Calculated properties

We ran MS-B86bl on the point defect Cs_K (q = 0) in As2Cs2HgK2 (space group #166) (28-atom cell) and found that its theoretical width of the largest electronic gap close to EF is 1.154 eV and its theoretical highest occupied to lowest unoccupied eigenvalue gap is 1.154 eV.
When the (100) surface of NbSi6TaW (space group #42) (4.6 Å film) is calculated with DFT-r2SCAN, the E_surf is 2.11 J/m^2.
When the (100) surface of CaNi4Sb2 (space group I4/mcm) (7.6 Å film) is calculated with DFT-PBEsol, the E_surf is 1.37 J/m^2.
We ran MACE-MPA-0 (machine-learned potential) on the (110) surface of CrZn3Zr4 (space group #123) (6.9 Å film) and found that its E_surf is 1.63 J/m^2.